Y2GeCl2 [R-3m]; SevenNet-0+D3(BJ) (machine-learned potential); bulk modulus B 38 GPa
BaNiSn2 [R-3m]; PET-OMat-S (machine-learned potential); bulk modulus B 48 GPa
GaAlIn4P3Sb3 [Pmm2]; GGA-PBEsol; bulk modulus B 56 GPa
Ag6AsPO8 [R3]; MACE-MPA-0 (machine-learned potential); bulk modulus B 60 GPa
FePt5Zn4 [P4/mmm]; MACE-MPA-0 (machine-learned potential); bulk modulus B 182 GPa
YScZnIn [P4_2/mmc]; PET-OMat-S (machine-learned potential); bulk modulus B 63 GPa
Sc4Au3Sn [R-3m]; PET-MAD-S 1.6 (machine-learned potential); bulk modulus B 89 GPa
VW3N4 [Imm2]; GGA-PBEsol; bulk modulus B 392 GPa
Ti6Ru4CuRh [I4/mmm]; SevenNet-0 (machine-learned potential); bulk modulus B 178 GPa
PtAu2Zn [P4mm]; PET-OMAD-S (machine-learned potential); bulk modulus B 169 GPa
MgB2F8 [C2/m]; rVV10; bulk modulus B 22 GPa
Ca4Ag16Bi3Sb [P-43m]; PET-MAD-S 1.6 (machine-learned potential); bulk modulus B 66 GPa